Simulation summary

Ta at the coincidence interface of Mo(110) with Ta-terminated WC-type TaN(0001), solute at its lowest-energy site, one per 1.05 nm², with TaN strained 1.4% and -0.7% to fit a 15:14 surface-cell match at 0.4° rotation; r2SCAN (remark: an idealized interface, with no sites tried inside the TaN); shortest Ta-Mo distance from the solute 2.71 Å; Bader charge of the Ta solute 0.62 e; Hirshfeld magnetic moment of the Ta solute 0.00 μB; Voronoi volume of the Ta solute 16.0 Å³
Ta at the Σ13 symmetric tilt grain boundary of bcc Mo with boundary plane (431) and tilt axis [$\bar{1}$11], optimal segregation site, A = 1.01 nm² per solute atom; r2SCAN; shortest Ta-Mo distance from the solute 2.73 Å; Bader charge of the Ta solute 0.72 e; Voronoi volume of the Ta solute 18.2 Å³